Within r²SCAN+rVV10, Pt(111) on ZrO2(101) (tetragonal zirconia structure) is found to have a spacing of 2.04 Å. Within r²SCAN+rVV10 with HSE06 band edges, F-43m InP(100) on Pa-3 PtAs2(100) is found to have a conduction offset (film less substrate) of 0.182 eV. Within r²SCAN+rVV10 with HSE06 band edges, the IrTe2/single-layer PtS2 junction (remark: this method failed a lab check: a barrier's change between two contacts, against spectra) is found to have an electron barrier of 0.868 eV and a hole barrier of 1.78 eV. Within r²SCAN+rVV10, a film of cubic KCl(100) on anti-PbCl2-type Cs2S(001) is found to have a work of separation of 0.271 J/m², a shortest distance across of 3.19 Å and an interface dipole of 0.482 eV.